HISS gives orthorhombic KNaPdS2 in Cmc21, No. 36 a hole mass (harmonic mean over directions) of 1.490 m_e.

rVV10 gives a sheet of HfSn4S9Se in Cm (2 layers) a hole mass (harmonic mean over directions) of 0.305 m_e.